Computed values

* ordered Sn0.5Ge0.5Te2 (space group Cmc21): DFT (LDA) DOS near EF (about ±0.4 eV) 0.414 states/eV per atom
* vanadium dihydride (space group I4/mmm), constrained to the CrH2 lattice: DFT-PBE DOS near EF (about ±0.4 eV) 0.482 states/eV per atom, max. Γ phonon freq. (computed cell) 1483 1/cm
* MoAsI (space group Pnma), under 4 GPa: PBE+D3(BJ) DOS near EF (about ±0.4 eV) 0.549 states/eV per atom
* TaZr2TiSi8 (tantalum zirconium titanium silicide) (space group Amm2): WC DOS near EF (about ±0.4 eV) 0.386 states/eV per atom
* Hf2ZrC3 (space group Cmmm): DFT-PBE DOS near EF (about ±0.4 eV) 0.141 states/eV per atom, ΔE relative to the I4/mmm configuration 0.281 meV/atom
* TiMo3S8 (space group P-6m2): DFT-PBEsol DOS near EF (about ±0.4 eV) 0.127 states/eV per atom
* TaReS2Te2 (space group Imm2), biaxially strained by +3% in the (010) plane: DFT-PBEsol DOS near EF (about ±0.4 eV) 0.495 states/eV per atom, ΔE vs. the undeformed cell 12.55 meV/atom, avg. in-plane stress (+ = tension) 2.827 GPa
* ZrMn6Al3As3 (zirconium manganese aluminum arsenide) (space group P-6m2): SCAN DOS near EF (about ±0.4 eV) 0.384 states/eV per atom, spin polarization near the Fermi level -15.63 %, max. atomic spin moment ms 2.404 Bohr magnetons
* Si8C7Ge (space group Pm): DFT-PBE DOS near EF (about ±0.4 eV) 0.081 states/eV per atom
* Nb5MoN6 (niobium molybdenum nitride) (space group P-6m2): rSCAN DOS near EF (about ±0.4 eV) 0.173 states/eV per atom
* Ti3V2Ge3 (titanium vanadium germanide) (space group P63/mcm), uniaxial strain ε = +1.6% along [0001]: DFT-PBE DOS near EF (about ±0.4 eV) 0.782 states/eV per atom, ΔE vs. the undeformed cell 3.524 meV/atom, uniaxial stress (tension positive) 4.662 GPa
* Ni2TeO6 (space group P42/mnm): PW91 DOS near EF (about ±0.4 eV) 0.407 states/eV per atom
* intermetallic MnFe6Co (space group P4/mmm), P4/mmm ordering, 0% unlike pairs: r2SCAN+rVV10 DOS near EF (about ±0.4 eV) 0.674 states/eV per atom, spin polarization near the Fermi level -52.44 %, max. atomic spin moment ms 3.299 Bohr magnetons
* NbWMo2S8 (niobium tungsten molybdenum sulfide) (space group Imm2), biaxially strained by +0.5% in the (010) plane: GFN1-xTB (tight binding) (remark: doubtful: it relaxed to a cell whose proportions differ from the given one's by over 8%) DOS near EF (about ±0.4 eV) 0.297 states/eV per atom, ΔE vs. the undeformed cell 0.610 meV/atom, avg. in-plane stress (+ = tension) 0.898 GPa
* SnMo3Te8 (tin molybdenum telluride) (space group Pmm2): SCAN DOS near EF (about ±0.4 eV) 0.405 states/eV per atom
* TiTa2NbO8 (titanium tantalum niobium oxide) (space group Cmmm), under 4 GPa: DFT-PBE DOS near EF (about ±0.4 eV) 0.538 states/eV per atom